Computed values

DFT (LDA) predicts that CuCo₃MnZr (R3m, no. 160) has an average DOS within approximately ±0.4 eV of the Fermi level of 1.214 states/eV per atom, a spin polarisation near the Fermi level of -11.56 % and a maximum site-projected spin moment of 2.138 Bohr magnetons. DFT-r2SCAN gives Ti<sub>3</sub>IrCo<sub>2</sub> (P4/mmm, no. 123) (remark: doubtful; without LO-TO splitting) a highest optical phonon frequency at Γ of 310 cm^-1.